Simulation summary

formula; space group; system; functional; remark; result
Ba4Ta2O9; P63/m; In substituting for Ta, 1 in 4; HISS; -; "calculated max. energy gap near E_F 2.778 eV; calculated ε(lowest unoccupied) − ε(highest occupied) 1.965 eV; net μ_spin per cell 2 μB; maximum local spin moment 0.657 μB"
YRh2Sn; P63/mmc; (10-10) surface, 11.5 Å film; AM05; doubtful: it includes the strain energy of another functional's geometry; surface energy 1.82 J/m²
TaAlB; Cmcm; (001) surface, 6.2 Å film; DFT-r2SCAN; -; "mean nearest-neighbour distance 2.199 Å; slab thickness between the outermost nuclei 4.685 Å; minimum distance between any two atoms 1.751 Å"
Al2Ga3In3P8; Pmm2, no. 25; neutral V(Al) (site 1 of 2), relative to the pure elements, supercell of 64 atoms; DFT-r2SCAN; -; defect formation enthalpy ΔH_f 5.47 eV
SnRhZr6; Pm-3, no. 200; Cu(Rh), 1/4 substitution; r²SCAN+SOC; -; mean density of states in a window of roughly ±0.4 eV centred on E_F 1.012 states/eV per atom
Ir6WMn; P-6m2, no. 187; -; DFT-r2SCAN; not the ground state; "mean density of states in a window of roughly ±0.4 eV centred on E_F 0.689 states/eV per atom; spin polarization near E_F 39.76 %; arithmetic mean of the Voigt and Reuss shear moduli 177.0 GPa; Hill-averaged Young's modulus 451.1 GPa; maximum local spin moment 3.549 μB; WIr3–MnIr3 mixing energy (P63/mmc endmembers as reference) -25.66 meV atom⁻¹"
Nb2ScB6(10-10) slab; P6/mmm, no. 191; 13.9 Å thick film; DFT-r2SCAN; -; surface energy 3.61 J/m²
ZnCd2MgSe4; Pm, no. 6; neutral H(i), cell size N_atoms = 32; DFT-r2SCAN; -; "net μ_spin per cell 1 μB; maximum local spin moment 0.158 μB"
AgS2TaO7; Cmcm, no. 63; -; rev-vdW-DF2; -; atomic volume 13.8 A^3/atom
SrBa3SeTe3; Amm2, no. 38; -; DFT-PBEsol; -; ΔE_f -1.83 eV per atom
TiW; I4/mmm; Hf substituting for Ti (14-fold site), 1 in 16; WC; -; mean density of states in a window of roughly ±0.4 eV centred on E_F 1.335 states/eV per atom
Rh4CoSrP2; Immm, no. 71; -; DFT-PBEsol; -; ΔE_f -0.69 eV per atom
Ge3Te4; C2/m, no. 12; -; DFT-r2SCAN; -; mean density of states in a window of roughly ±0.4 eV centred on E_F 0.399 states/eV per atom
U4CoPt3Sn2; Amm2; -; DFT-PBEsol; doubtful: the cell and its end members may not have kept one structure; U2Co2Sn–U2Pt2Sn mixing energy (P4/mbm endmembers as reference) 8.014 meV atom⁻¹
Ag4YMg8; C2/m, no. 12; Zn(Mg) (12-fold site), 1/16 substitution; DFT-PBEsol; -; mean density of states in a window of roughly ±0.4 eV centred on E_F 0.479 states/eV per atom
GaAuSe2(101) slab; I-42m, no. 121; 15.4 Å thick film; DFT-HSE06; -; surface energy 0.23 J/m²
GaCuRhTa; F-43m, no. 216; neutral V(Ta), cell size N_atoms = 32; DFT-r2SCAN; -; "average outward displacement of the defect's nearest neighbors -0.440 Å; maximum host-atom displacement 0.990 Å"
KH3Cu2S2O10; C2/m; neutral S interstitial, 36-atom cell; LDA+U; -; "net μ_spin per cell 1.972 μB; maximum local spin moment 0.677 μB"
Sn3Ge3S4Te2; Cm, no. 8; -; DFT-HSE06; -; calculated energy band gap 0.29 eV
YRuIrB2; I-4m2; Pt substituting for Ru, 1 in 5; DFT-r2SCAN; -; "a 3.891 Å; cell parameter along the c axis 9.430 Å; mean dopant-site bond length (CN = 4) 2.228 Å; atomic volume change ΔΩ/Ω_0 -0.840 %"
AgPdSc; Cmcm, no. 63; neutral V(Sc), relative to the pure elements, supercell of 36 atoms; DFT-r2SCAN; -; defect formation enthalpy ΔH_f 2.62 eV
Bi4SnLa8Te3; R-3m, no. 166; Mo(Bi) (site 1 of 2), 1/8 substitution; DFT-r2SCAN; -; substitutional energy 5.71 eV
NiPt2Co2Fe11; Pmm2, no. 25; neutral Ni(Pt) (next to 2 Co, 10 Fe and 2 Ni), cell size N_atoms = 32; DFT-r2SCAN; -; maximum host-atom displacement 0.060 Å
pyrite-type LiO2; -; -; PBEsol+D3(BJ); doubtful: it includes the strain energy of another functional's geometry; ΔE_f -0.91 eV per atom
Na2ZrF6; P-31m; neutral Zr interstitial, 27-atom cell; GW (G0W0@r²SCAN); -; "calculated max. energy gap near E_F 5.795 eV; calculated ε(lowest unoccupied) − ε(highest occupied) 2.118 eV"
Sr3Ca3As4P2; P-62m; -; DFT-PBEsol; -; calculated ε(lowest unoccupied) − ε(highest occupied) 0.057 eV
Co3Fe5(100) slab; I4/mmm, no. 139; 9.9 Å thick film; DFT-HSE06; doubtful; spin polarization near E_F -11.41 %
Mg3Se2Te(010) slab; Cc, no. 9; 13.0 Å thick film; DFT-r2SCAN; -; surface energy 0.45 J/m²
Al4GaRhSc; P4/mmm, no. 123; Cd(Al), 1/16 substitution; DFT-r2SCAN; -; "a 4.202 Å; cell parameter along the c axis 6.728 Å; mean dopant-site bond length (CN = 11) 2.871 Å; atomic volume change ΔΩ/Ω_0 1.319 %"
KAuCl2; P63/mmc; (11-20) surface, 7.4 Å film; DFT-r2SCAN; -; "mean nearest-neighbour distance 2.471 Å; slab thickness between the outermost nuclei 4.785 Å; minimum distance between any two atoms 2.268 Å"
SnRu3Sc2; P-3m1, no. 164; Ir(Ru) (next to 6 Sc and 2 Sn), 1/18 substitution; HISS; -; mean density of states in a window of roughly ±0.4 eV centred on E_F 0.383 states/eV per atom
AgAuSb(110) slab; F-43m, no. 216; 4.5 Å thick film; optB86b-vdW; doubtful; work function Φ 4.86 eV